Calculated properties

r2SCAN+D4 predicts that the (10-10) surface of LuAl3 in P63/mmc (10.5 Å film) has a near-Fermi-level density of states (DOS, window half-width ≈ 0.2 eV) of 0.376 states/eV per atom.
DFT-PBEsol predicts that cubic Al3Ag in Pm-3m has a near-Fermi-level density of states (DOS, window half-width ≈ 0.2 eV) of 0.344 states/eV per atom and a mean Fermi speed of 12.89 10⁵ m/s.